Computed values

HSE06 ΔSCF on r2SCAN+rVV10 geometries gives a Hf atom (in C3H9HfNO; bonded to N and O, and to 3 O of the surface) of the adsorbed product of the step (O)2Hf(NEtMe)2* + H2O → (O)2Hf(NEtMe)(OH)* + HNEtMe (earlier: Hf(NEtMe)4 binds at O-H and loses NEtMe as HNEtMe, then the grafted group loses NEtMe as HNEtMe to another O-H) on hydroxylated monoclinic HfO2(-111) surface (2.3 terminal OH/nm², 2.3 bridging OH/nm²) (adsorption density 0.76 nm⁻²) (remark: its lab check passed, but had no case like this; its calibration, in a metal, may not carry over; the product may have lower forms; less sure for a transition metal in a compound) a Hf 4f7/2 core ionization energy (relative to the vacuum level of the surface with no adsorbate, calibrated using one experimental peak) of 20.80 eV.